Computed values

With HSE06, we obtain for a defect pair of an oxygen atom occupying a carbon lattice site and a germanium atom occupying a silicon lattice site in 4H-SiC (4H polytype, charge +1, spin 1/2, on the hexagonal site of C and the quasi-cubic site of Si, about Cs symmetry, nucleus: Si with 4 C at 1.87 to 1.89 Å, 3.09 Å from the atom with the most spin, mean of 2 alike) (remark: the isotropic part lacks core polarization) a principal ²⁹Si hyperfine value (smallest in size) of -17.1 MHz, a principal ²⁹Si hyperfine value (middle in size) of -17.7 MHz and a principal ²⁹Si hyperfine value (largest in size) of -20.2 MHz.
With HSE06, we obtain for an iridium atom occupying a silicon lattice site in low quartz (SiO2) (charge -1, spin 1, about C2 symmetry, nucleus: Si with 4 O at 1.60 to 1.63 Å, 3.03 Å from the atom with the most spin, mean of 2 alike) (remark: the isotropic part lacks core polarization) a principal ²⁹Si hyperfine value (smallest in size) of 0.70 MHz, a principal ²⁹Si hyperfine value (middle in size) of 1.04 MHz and a principal ²⁹Si hyperfine value (largest in size) of -1.60 MHz.